First-principles data

| formula | space group | theory | remark | alloy formation enthalpy from the I4/mmm parent compounds LiAg4Zn4 and LiCu4Zn4 [meV/atom] |
|---|---|---|---|---|
| Ag3CuLiZn4 | #44 | DFT (LDA) | doubtful: it includes the strain energy of another functional's geometry | 17.38 |